DFT results

InY2La5 [#42]; r2SCAN; interband imaginary permittivity ε″ at 3 eV: 9.7; interband imaginary permittivity ε″ at 5 eV: 4.4
SnAu4Sr2Si3 [#115]; r2SCAN; interband imaginary permittivity ε″ at 3 eV: 12; interband imaginary permittivity ε″ at 5 eV: 5.9
Hf10Sn7 [P-31m]; r2SCAN; interband imaginary permittivity ε″ at 3 eV: 13; interband imaginary permittivity ε″ at 5 eV: 12
PtFe2V [#123]; r2SCAN; interband imaginary permittivity ε″ at 3 eV: 21; interband imaginary permittivity ε″ at 5 eV: 6.9
Nb7Zr [#166]; r2SCAN; interband imaginary permittivity ε″ at 0.5 eV: 69; interband imaginary permittivity ε″ at 0.75 eV: 21; interband imaginary permittivity ε″ at 1 eV: 17; interband imaginary permittivity ε″ at 1.25 eV: 17; interband imaginary permittivity ε″ at 1.5 eV: 16; interband imaginary permittivity ε″ at 2 eV: 14
Sn11Ca7Li5 [#63]; r2SCAN; interband imaginary permittivity ε″ at 0.5 eV: 12; interband imaginary permittivity ε″ at 0.75 eV: 9.4; interband imaginary permittivity ε″ at 1 eV: 11; interband imaginary permittivity ε″ at 1.25 eV: 14; interband imaginary permittivity ε″ at 1.5 eV: 14; interband imaginary permittivity ε″ at 2 eV: 18
CsCl-type RhGd; r2SCAN; interband imaginary permittivity ε″ at 3 eV: 12; interband imaginary permittivity ε″ at 5 eV: 11
Ga4IrRhLa2 [#38]; r2SCAN; interband imaginary permittivity ε″ at 0.5 eV: 61; interband imaginary permittivity ε″ at 0.75 eV: 34; interband imaginary permittivity ε″ at 1 eV: 28; interband imaginary permittivity ε″ at 1.25 eV: 26; interband imaginary permittivity ε″ at 1.5 eV: 25; interband imaginary permittivity ε″ at 2 eV: 20